DFT results

B2GP-PLYP-D3(BJ)//ωB97X-D3(BJ) predicts that gaseous As(NEtMe)2(OH) (name: bis(ethylmethylamino)(hydroxy)arsine) (remark: not checked against measurements; the ion is at best metastable) has an AEA of -0.66 eV and a vertical photodetachment energy of the anion of 1.05 eV. r2SCAN+rVV10 predicts that the reaction Si(SiH3)4(g) + H* → Si(SiH3)3* + SiH4(g) (exchange with a surface group; the two bonds swap partners) at a surface Si atom on Si(110):H (1.25 nm² surface cell) has a post-step minus pre-step surface dipole moment per cell (outward positive, any released gas excluded) of -0.11 e Å. harmonic transition-state theory on rev-vdW-DF2 predicts that the reaction acac* → CH3C(O)CHC(CH2)O* + H* on Al/Cu-terminated η2-CuAl(001) (axes b < c < a) (acac: acetylacetonate) (remark: this method missed its lab check on barriers) has a log10 of the rate constant of the forward reaction in s⁻¹ at 200 °C of 5.1, a log10 of the rate constant of the forward reaction in s⁻¹ at 300 °C of 6.2, a log10 of the rate constant of the forward reaction in s⁻¹ at 400 °C of 6.9 and a log10 of the reverse reaction rate per site in s⁻¹ at unit coverages and 300 °C of 2.8. HSE06 hybrid DFT gives the germanium–zirconium complex (Ge_Al–Zr_Al) in wurtzite AlN (P63mc, hexagonal) (charge -1, spin 1/2, about Cs symmetry, nucleus: N with 3 Al at 1.88 to 1.90 Å and 1 Ge at 1.98 Å, 4.09 Å from the atom with the most spin, mean of 2 alike) a l = 1 component of the spin population in the atom's PAW sphere of 0.012 electrons. DD-r2SCAN gives the hafnium–hydrogen complex (Hf_Al–H_i) in sapphire (Al2O3) (net spin moment: 0 μB for charge +2, 1 μB for charge +1, metastable defect configuration for charge +2) (remark: one charge is never the lowest (negative U); the pair isn't bound at some charges; one vibration describes it poorly; such values missed their lab check) a mean number of phonons emitted (Huang–Rhys factor) on relaxing in charge state +2 from the charge +1 geometry of 38, a ħΩ (charge +2, +2/+1 configuration coordinate) of 138 meV, a mean number of phonons emitted (Huang–Rhys factor) on relaxing in charge state +1 from the charge +2 geometry of 36, a ħΩ (charge +1, +2/+1 configuration coordinate) of 58 meV, an emission linewidth at 0 K for electron capture by the +2 charge state of 0.59 eV and an emission linewidth at 0 K for hole capture by the +1 charge state of 0.71 eV. r2SCAN+rVV10 gives the reaction O-Zr(OtBu)3* + H2O → O-Zr(OH)(OtBu)2* + tBuOH (co-reactant's ligand exchange; following O-H* + Zr(OtBu)4 → O-Zr(OtBu)3* + tBuOH; the grafted Zr is bonded to two O of the surface) on hydroxylated ZrO2(-111) of the monoclinic phase, with 4.5 bridging OH groups per nm² (1.33 nm² surface cell) a ΔE_ZPE for the forward barrier from the adsorbed state of -0.10 eV, a ZPE contribution to the barrier height measured from the separated reactants of 0.03 eV, a ZPE contribution to the adsorption energy of the intact reactant of 0.13 eV and a zero-point vibrational energy (ZPVE) correction to the energy of reaction, from separated reactants to separated products of 0.11 eV. RPBE ΔSCF on r2SCAN+rVV10 geometries predicts that a P atom (bonded to 3 O and C) of intact adsorbed BuPO3H2 on Mo(110) (clean surface) (adsorption density 0.65 nm⁻²) (remark: not checked against measurements) has a core-level P 2p3/2 binding-energy shift (relative to P bonded to 3 O and C in gaseous BuPO3H2, after adding the adsorbate-free surface's work function) of -0.33 eV. HSE06 hybrid DFT predicts that the fluorine–titanium complex (F_O–Ti_Hf) in baddeleyite-type HfO2 (charge -1, spin 1, on the O site with 3 Hf at a mean 2.08 Å, about C1 symmetry, nucleus: Ti with 6 O at 2.13 to 2.34 Å and 1 F at 2.22 Å, part of the defect and with the most spin) (remark: transition-metal guests' couplings missed their lab check; the orbital term is left out, and may be large) has a ⁴⁷Ti anisotropic hyperfine coupling b (A∥ = a + 2b) of -3.19 MHz. RPBE on rescaled r2SCAN geometries gives the V_Si–Br complex in Ti5Si3 (P63/mcm, hexagonal) (remark: not checked against measurements) a base-10 logarithm of the number of vacancies per host atom needed to bind half of the bromine atoms at 100 °C of -24.7, a base-10 logarithm of the number of vacancies per host atom needed to bind half of the bromine atoms at 400 °C of -14.2 and a base-10 logarithm of the number of vacancies per host atom needed to bind half of the bromine atoms at 800 °C of -9.4. r2SCAN-D4//ωB97X-D3(BJ) predicts that the reactant complex of the gas-phase protolysis HfF4 + CH3CH(CH3)OH → Hf(CH3CH(CH3)O)F3 + HF (singlet) (remark: not checked against measurements) has a H_rel (298 K, separated reactants as zero) of -93.0 kJ mol⁻¹. ωB97X-D3(BJ) gives the protolysis MoOCl3 + (CH3)2NNH2 → MoO(CH3N(CH3)NH)Cl2 + HCl (gas phase) an entropy of reaction at 298 K and 1 bar of -49.7 J/(mol K) and a reaction zero-point energy change ΔE_ZPE of -8.8 kJ mol⁻¹. transition-state theory on r2SCAN+rVV10 predicts that the reaction Al-N + H2 → Al-H + H-N of one molecule with one Al-N bond in glassy Al3O3N (local environment of one typical 1.85 Å bond: 2 O and 2 N around the attacked Al, 4 Al around the leaving N, whose remaining bonds make 85°, 107° and 125° with that bond) (remark: not checked against measurements; a learned potential made the glass; other bonds change too; may be several orders of magnitude too high; the search is unsure in glasses with a metal; the attacked bond doesn't fully break; no tunnelling or back reaction) has a log10 of the reaction rate per bond in s⁻¹ at 25 °C, in equilibrium with the gas at 1 bar of -39.1.